Calculated properties

r²SCAN run on Au2Ba3Ga6La in #191, 197Au Mössbauer spectrum finished: quadrupole splitting (Au) = 4.99 mm/s, field gradient Vzz (Au) = 47.1 ×10²¹ V/m², field gradient's asymmetry (Au) = 0.00
r²SCAN run on GeIrLaSi2 in #107, 193Ir Mössbauer spectrum finished: quadrupole splitting (Ir) = -1.02 mm/s, field gradient Vzz (Ir) = -6.64 ×10²¹ V/m², field gradient's asymmetry (Ir) = 0.00
r²SCAN run on LaAuAl6 in P4/mmm, 197Au Mössbauer spectrum finished: quadrupole splitting (Au) = 1.23 mm/s, field gradient Vzz (Au) = 11.6 ×10²¹ V/m², field gradient's asymmetry (Au) = 0.00
r²SCAN run on BiCoIrO6 in #102, 193Ir Mössbauer spectrum finished: quadrupole splitting (Ir) = -2.76 mm/s, field gradient Vzz (Ir) = -16.6 ×10²¹ V/m², field gradient's asymmetry (Ir) = 0.70
r²SCAN run on Sr5Au2O8 in I4/mmm, 197Au Mössbauer spectrum finished: quadrupole splitting (Au) = 1.93 mm/s, field gradient Vzz (Au) = 18.2 ×10²¹ V/m², field gradient's asymmetry (Au) = 0.00
r²SCAN run on Au2CuPd2 in #12, 197Au Mössbauer spectrum finished: quadrupole splitting (Au) = 0.23 mm/s, field gradient Vzz (Au) = 2.14 ×10²¹ V/m², field gradient's asymmetry (Au) = 0.05
r²SCAN run on GdIr4B4 in P42/n, 193Ir Mössbauer spectrum finished: quadrupole splitting (Ir) = 2.00 mm/s, field gradient Vzz (Ir) = 11.4 ×10²¹ V/m², field gradient's asymmetry (Ir) = 0.95
r²SCAN run on AuMn4Pd7 in #2, 197Au Mössbauer spectrum finished: quadrupole splitting (Au) = 1.13 mm/s, field gradient Vzz (Au) = 10.1 ×10²¹ V/m², field gradient's asymmetry (Au) = 0.58
r²SCAN run on Ca4Ir in #141, 193Ir Mössbauer spectrum finished: quadrupole splitting (Ir) = -1.70 mm/s, field gradient Vzz (Ir) = -11.0 ×10²¹ V/m², field gradient's asymmetry (Ir) = 0.00
r²SCAN run on Ti2CuAu in P4mm, 197Au Mössbauer spectrum finished: quadrupole splitting (Au) = -1.81 mm/s, field gradient Vzz (Au) = -17.1 ×10²¹ V/m², field gradient's asymmetry (Au) = 0.00
r²SCAN+rVV10 run on AuRbTe3Th in #63, 197Au Mössbauer spectrum finished: quadrupole splitting (Au) = -0.45 mm/s, field gradient Vzz (Au) = -4.25 ×10²¹ V/m², field gradient's asymmetry (Au) = 0.17
r²SCAN run on VIrB3 in Cmcm, 193Ir Mössbauer spectrum finished: quadrupole splitting (Ir) = -0.76 mm/s, field gradient Vzz (Ir) = -4.74 ×10²¹ V/m², field gradient's asymmetry (Ir) = 0.52